Calculated properties

D019 Ir$_{3}$W(10$\bar{1}$1) slab in P6$_{3}$/mmc, 12.9 Å film by HSE06 -> density of states within about 0.2 eV of the Fermi level 0.554 states/eV per atom
Ru$_{2}$SrGeP in I4mm, Fe atom occupying a Ru lattice site (FeRu), 1 in 10 by r2SCAN -> lattice constant a 4.147 Å, lattice constant c 10.66 Å, mean distance from the doped site to its 4 nearest neighbours 2.294 Å, change in volume per atom -0.737 %
VW$_{3}$S$_{7}$Te in P1, Ta atom occupying a W lattice site (Ta$_\text{W}$) (next to 6 S), 1 in 6 by optB88-vdW -> density of states within about 0.4 eV of the Fermi level 0.413 states/eV per atom
GaMn$_{2}$V(110) slab in Fm$\bar{3}$m, 8.1 Å film by r2SCAN (remark: doubtful) -> surface energy 1.70 J/m2
AlFeSi in I4mm by HSE06 -> density of states within about 0.4 eV of the Fermi level 0.116 states/eV per atom, spin polarisation near the Fermi level 99.77 %, largest spin moment on one atom 1.467 μB
Ga$_{3}$RuSc in Pm$\bar{3}$m by MS-PBEl -> density of states within about 0.4 eV of the Fermi level 0.346 states/eV per atom
PtY$_{2}$ in Pnma, Pd atom occupying a Pt lattice site (PdPt), 1 in 8 by PBEsol -> density of states within about 0.4 eV of the Fermi level 0.935 states/eV per atom
LaAcS$_{4}$, slab cut parallel to the (010) plane, about 8 Å thick (on the ordered crystal's own axes), with Y for the outermost Ac by HISS -> theoretical band gap 2.66 eV
Pd$_{2}$GeSi in P2$_{1}$ by r²SCAN+rVV10 (remark: doubtful: it includes the strain energy of another functional's geometry) -> energy of formation -0.31 eV/atom
RhCu$_{2}$Se$_{4}$(001) slab in P2/m, 5.7 Å film by r2SCAN -> surface energy 0.54 J/m2
AlIn$_{5}$P$_{4}$As$_{2}$ in Pm, Hg atom occupying an Al lattice site (HgAl), 1 in 4 by r2SCAN -> lattice constant a 5.920 Å, lattice constant b 4.175 Å, lattice constant c 12.55 Å, mean distance from the doped site to its 4 nearest neighbours 2.589 Å, change in volume per atom 0.826 %
Y$_{2}$S$_{2}$Se(010) slab in Immm, 10.7 Å film by r2SCAN -> ionization energy 5.95 eV